## MgZnO2 in P3m1, neutral Zn-site vacancy (site 1 of 3), 36-site supercell
PBEsol results
M_tot per cell: 1.925 Bohr magnetons
largest atomic spin magnetic moment: 0.331 Bohr magnetons

## Zn3PbSn2P6 in P-4m2, neutral P interstitial, 24-atom cell
PBE results
remark: doubtful
M_tot per cell: 0.228 Bohr magnetons
largest atomic spin magnetic moment: 0.022 Bohr magnetons